DFT results

Pm-3m YB6(110) on I4/mcm Zr2Si(101) by r2SCAN+rVV10 -> work of separation 3.81 J/m^2, shortest interatomic distance across the interface 1.94 angstrom, contact potential difference Φ(film) − Φ(substrate) 2.12 eV